Computed values

* orthorhombic W$_3$V (Immm, #71), -2.4% equibiaxial strain in (010), other strain components zero: DFT-r2SCAN ⟨d$_{NN}$⟩ 2.631 angstrom, minimum first-shell distance around V 2.623 angstrom, longest V bond length in the first coordination shell 2.689 angstrom